First-principles data

crystal  space group  system  functional  result
K$_{3}$As$_{7}$  #2  -  r2SCAN+rVV10  volume per atom 31.6 Å³ per atom
MgIn$_{2}$Te$_{4}$  #121  -  r2SCAN+rVV10  volume per atom 35.1 Å³ per atom
MgNi$_{2}$In$_{3}$Sn$_{2}$  #38  no spin  r2SCAN  shear modulus G 30 GPa; modulus of elasticity 79 GPa
PbF$_{4}$  #139  -  HSE06  calculated smallest direct band-gap energy E$_{g}$,dir 4.24 eV